{"compound": "triclinic K2SnSeTe", "space_group": "P-1, No. 2", "system": "phosphorus dopant on a selenium site, 1 in 6", "method": "DFT (LDA)", "remark": "doubtful", "net spin moment of the cell [μB]": 0.001, "largest spin moment on one atom [μB]": 0.000}
{"compound": "orthorhombic Sc6Rh5Ge(001) slab", "space_group": "Immm, No. 71", "system": "13.7 Å film", "method": "HSE03", "computed band gap [eV]": 0.00}
{"compound": "monoclinic MnB3", "space_group": "C2/m, No. 12", "method": "DFT (r2SCAN)", "bulk modulus [GPa]": 249}
{"compound": "C15 NbCo2", "space_group": "Fd-3m", "system": "Pb substituting for Co, 1 in 16", "method": "r²SCAN-L", "density of states within about 0.4 eV of the Fermi level [states/eV per atom]": 1.467}